DFT results

amorphous Ga-Zn oxide (Ga:Zn = 1:1), Ga atom (bonded to 5 O; 2.49 Å from the defect) at interstitial H (charge -1; as a hydroxyl; nearest metals Zn at 2.4 Å, Ga at 2.5 Å, Ga at 2.6 Å, Zn at 2.7 Å and Ga at 3.0 Å)
functional: DFT-r2SCAN
remark: not checked against measurements; a learned potential made the glass; metals trap two of the electrons; includes a lasting rearrangement of the glass; without the cell's charged background, about 0.2 eV higher per unit of positive charge; with the core hole its sign may differ
Ga 1s binding energy shift without final-state effects, relative to the Ga average in the defect-free film: -0.30 eV
defect-induced initial-state shift in the Ga 1s binding energy of the same atom: -0.01 eV

gallium zinc oxide (amorphous, 2 Ga per 1 Zn), Ga atom (with a share of the trapped electrons; neighbours O at 1.87, 1.89 and 1.94 Å; nearest metal Ga at 2.67 Å; 1.43 Å from the defect) at an O vacancy (charge 0; the missing O was bonded to 2 Ga and 1 Zn; nearest metals Ga at 1.4 Å, Ga at 1.7 Å, Zn at 2.1 Å, Ga at 3.5 Å and Ga at 3.8 Å)
functional: DFT-r2SCAN
remark: not checked against measurements; a learned potential made the glass; with the core hole its sign may differ
Ga 1s binding energy shift without final-state effects, relative to the Ga average in the defect-free film: 0.16 eV
defect-induced initial-state shift in the Ga 1s binding energy of the same atom: 0.42 eV